crystal & symmetry & case & method & remark & result \\
\hline
PtMn$_3$N & R$\bar{3}$m, rhombohedral & under 16 GPa & r2SCAN & - & density of states within about 0.4 eV of the Fermi level 0.784 states/eV per atom; largest spin moment on one atom 2.697 μB \\
VW$_3$S$_8$ & P$\bar{6}$m2, hexagonal & (0001) biaxial strain, ε = -2.25% & r2SCAN & - & density of states within about 0.4 eV of the Fermi level 0.102 states/eV per atom; spin polarisation near the Fermi level -31.86 %; largest spin moment on one atom 0.871 μB \\
IrCo & R-3m & -1.6% biaxial strain in the (0001) plane & PBEsol & - & density of states within about 0.4 eV of the Fermi level 1.264 states/eV per atom; largest spin moment on one atom 1.389 μB; energy relative to the unstrained cell 15.29 meV/atom; mean in-plane stress, positive in tension -12.66 GPa \\
Cd$_8$NaCsSb$_6$ & Pmmm, orthorhombic & - & PBEsol & - & density of states within about 0.4 eV of the Fermi level 0.180 states/eV per atom \\
Ta$_2$As$_3$ & Pnma, orthorhombic & - & LDA & - & density of states within about 0.4 eV of the Fermi level 0.483 states/eV per atom \\
Sn$_5$Cd$_3$O$_8$ & Fmm2, orthorhombic & - & PBE & - & density of states within about 0.4 eV of the Fermi level 0.145 states/eV per atom \\
NbTi$_3$Hf$_2$N$_6$ & Cm, monoclinic & - & PBEsol & - & density of states within about 0.4 eV of the Fermi level 0.373 states/eV per atom \\
WS$_2$ & Pa$\bar{3}$, cubic & - & WC & - & density of states within about 0.4 eV of the Fermi level 1.025 states/eV per atom \\
Ga$_3$Te$_4$ & Fd$\bar{3}$m, cubic & - & PBEsol & - & density of states within about 0.4 eV of the Fermi level 0.305 states/eV per atom; shear modulus (Hill average) 10.65 GPa; Young's modulus (Hill average) 29.78 GPa; elastic constant C11 53.22 GPa; elastic constant C12 46.79 GPa; elastic constant C44 22.32 GPa \\
NbTa$_5$C$_2$N$_4$ & Cm, monoclinic & - & LDA & - & density of states within about 0.4 eV of the Fermi level 0.235 states/eV per atom \\
Pt$_3$Ru$_3$La$_2$B$_4$ & P6/mmm, hexagonal & ε$_{biax}$ = -3% in the (10$\bar{1}$0) plane, all other strains zero & optB88-vdW & - & density of states within about 0.4 eV of the Fermi level 0.420 states/eV per atom \\
SnSi$_5$ & P$\bar{3}$m1, trigonal & - & PBE & - & density of states within about 0.4 eV of the Fermi level 0.093 states/eV per atom \\
W2Re2SSe7 & P3m1 & on the lattice of W2Sn2SSe7 & rev-vdW-DF2 & - & density of states within about 0.4 eV of the Fermi level 0.375 states/eV per atom \\
NiWZr & Imma, orthorhombic & ferromagnetic (010) sheets with alternating magnetization & r2SCAN & - & density of states within about 0.4 eV of the Fermi level 1.142 states/eV per atom; largest spin moment on one atom 0.000 μB; energy relative to the ferromagnetic start 33.40 meV per Ni atom \\
pyrite IrS$_2$ & - & - & rev-vdW-DF2 & - & density of states within about 0.4 eV of the Fermi level 0.666 states/eV per atom \\
Hf$_3$C$_2$N & C2/m, monoclinic & (010) biaxial strain, ε = +1.5% & r2SCAN & - & density of states within about 0.4 eV of the Fermi level 0.180 states/eV per atom; energy relative to the unstrained cell 9.892 meV/atom; mean in-plane stress, positive in tension 8.675 GPa \\
YBCO (YBa2Cu3O7) & - & +3% uniaxial strain along [100], other dimensions held & PBEsol & doubtful & density of states within about 0.4 eV of the Fermi level 0.420 states/eV per atom; energy relative to the unstrained cell 6.927 meV/atom \\
beta-Ag$_2$Te & P2$_1$/c, monoclinic & (010) biaxial strain, ε = -0.8% & SCAN & doubtful & density of states within about 0.4 eV of the Fermi level 0.058 states/eV per atom \\
GaB5N3Sb3 & P-6m2 & - & rev-vdW-DF2 & - & density of states within about 0.4 eV of the Fermi level 0.223 states/eV per atom \\
InCuNi & P3m1, trigonal & under 15 GPa & PBEsol & - & density of states within about 0.4 eV of the Fermi level 0.462 states/eV per atom \\
Mo$_2$Nb$_2$SSe$_7$ & P3m1, trigonal & +0.8% [1$\bar{1}$00] uniaxial strain & GFN1-xTB (tight binding) & - & density of states within about 0.4 eV of the Fermi level 0.520 states/eV per atom; energy relative to the unstrained cell 0.424 meV/atom; uniaxial stress, positive in tension 0.806 GPa \\
ZrSnGe$_2$Se$_8$ & Pmm2, orthorhombic & under 4 GPa & PBE+D3(BJ) & - & density of states within about 0.4 eV of the Fermi level 0.440 states/eV per atom \\
AuAg9InSn & Pm & - & PBE & - & density of states within about 0.4 eV of the Fermi level 0.297 states/eV per atom \\
Co$_9$MoTa$_2$ & R$\bar{3}$m, rhombohedral & - & PBE & - & density of states within about 0.4 eV of the Fermi level 0.949 states/eV per atom \\